Simulation summary

CdZn2O3 (Imm2), +2% biaxial strain in the (001) plane | PET-MAD-S 1.6 (machine-learned potential) | volume 13.1 Å³ per atom
CuFeMn2O6 (R3) | HSE | largest spin moment on one atom 3.896 μB
MnPtPdNi (Pmmm), on the lattice of MnCoPdNi | GGA-PBE | magnetic moment 1.11 μB per atom
ordered SnTe0.5S0.5 (P4/mmm) | SevenNet-l3i5 (machine-learned potential) | bulk modulus 47 GPa
cubic BAs (F-43m) | r²SCAN | static dielectric constant 9.4
ordered CaCd3Si0.5Ge0.5 (P4mm), -2.4% uniaxial strain along [001], other dimensions held | GGA-PBE (remark: doubtful) | density of states within about 0.2 eV of the Fermi level 0.327 states/eV per atom
Na5AgF6 (P2/m), +2.4% uniaxial strain along [100], other dimensions held | LDA (remark: doubtful) | hole mass (harmonic mean over directions) 8.979 m_e
As2S2Te (I41md) | MACE-MPA-0 (machine-learned potential) | formation energy 0.15 eV per atom
HfTi2Ta3N6 (Pmm2), +0.75% uniaxial strain along [001] | PW91 | density of states within about 0.4 eV of the Fermi level 0.419 states/eV per atom
In (C2/m) | GGA-PBE | density of states within about 0.4 eV of the Fermi level 0.494 states/eV per atom | energy relative to the Pm-3m structure -69.88 meV/atom
cassiterite (SnO2), -2% biaxial strain in the (001) plane | GW (G₀W₀@PBE) | calculated smallest direct gap 1.996 eV; vs experimental value: unstrained SnO2 (rutile, P42/mnm): band gap 3.7 eV (0 K)
Si4C3Ge (Pmm2), at 2 GPa | rev-vdW-DF2 | calculated band gap 0.00 eV
Ag2S (Cmcm), -1% biaxial strain in the (001) plane | r²SCAN | energy relative to the unstrained cell 1.367 meV/atom | mean in-plane stress, positive in tension -1.054 GPa
ordered Cd0.5Zn0.5Al2O4 (Cm) | GGA-PBEsol | formation energy -2.47 eV per atom
filled skutterudite LaRu4P12, -0.5% biaxial strain in the (001) plane | GGA-PBE (remark: doubtful) | density of states within about 0.4 eV of the Fermi level 0.183 states/eV per atom
As2Te3, atomically thin sheet, +2.4% biaxial strain in its plane | HSE06@PBE | calculated smallest direct gap 1.001 eV